Within RPBE, a germanium adatom on platinum (111) (remark: not checked against measurements) is found to have an E_ads (vs. isolated atom, negative = bound) of -4.913 eV. Within PBEsol, an isolated Co adatom on Ru(0001) whose top layer contains Ti at a fraction of 1/4 (remark: the same calculation in r2SCAN+rVV10 missed its lab check on metal adatoms; the added element's arrangement is assumed) is found to have an E_ads (vs. isolated atom, negative = bound) of -5.101 eV. Within rev-vdW-DF2, a single Al adatom on clean GaAs(110) (remark: the same calculation in r2SCAN+rVV10 missed its lab check on metal adatoms) is found to have an E_ads (vs. isolated atom, negative = bound) of -2.161 eV. an isolated In adatom on siloxane-terminated α-quartz SiO2(0001) was studied in PBEsol (remark: the same calculation in r2SCAN+rVV10 missed its lab check on metal adatoms), where its E_ads (vs. isolated atom, negative = bound) equals -0.147 eV. Within r2SCAN+rVV10, a sulfur adatom on tantalum (110) (remark: not checked against measurements) is found to have an E_ads (vs. isolated atom, negative = bound) of -7.029 eV. a single Pd adatom on clean α-Al2O3(0001) was studied in HSE06+D3(BJ)//r2SCAN+rVV10 (remark: the same calculation in r2SCAN+rVV10 missed its lab check on metal adatoms), where its E_ads (vs. isolated atom, negative = bound) equals -1.544 eV. Within RPBE, an individual V atom on the (0001) surface of Ti (remark: the same calculation in r2SCAN+rVV10 missed its lab check on metal adatoms) is found to have an E_ads (vs. isolated atom, negative = bound) of -3.860 eV. Within rev-vdW-DF2, a single rhenium adatom supported on monolayer ZrS2 in the 1T phase (remark: the same calculation in r2SCAN+rVV10 missed its lab check on metal adatoms) is found to have an E_ads (vs. isolated atom, negative = bound) of -4.793 eV. Within HSE06+D3(BJ)//r2SCAN+rVV10, a single Sn adatom on diamond(111), with one H on each top C atom (remark: the same calculation in r2SCAN+rVV10 missed its lab check on metal adatoms) is found to have an E_ads (vs. isolated atom, negative = bound) of -0.551 eV. an isolated W atom on Cu(111) precovered with 1/4 monolayer of I was studied in RPBE (remark: the same calculation in r2SCAN+rVV10 missed its lab check on metal adatoms; the adatom is metastable, as it's lower once it enters or rearranges the surface; functionals disagree on its spin; the added element's arrangement is assumed), where its E_ads (vs. isolated atom, negative = bound) equals -4.279 eV. a single aluminum adatom on aluminum (111) with magnesium on a quarter of the top-layer lattice sites was studied in r2SCAN+rVV10 (remark: this method missed its lab check on metal adatoms; the added element's arrangement is assumed), where its E_ads (vs. isolated atom, negative = bound) equals -3.137 eV. a single H adatom on Pd(100) was studied in RPBE (remark: not checked against measurements; the slab's magnetism may be an artefact), where its E_ads (vs. isolated atom, negative = bound) equals -2.620 eV.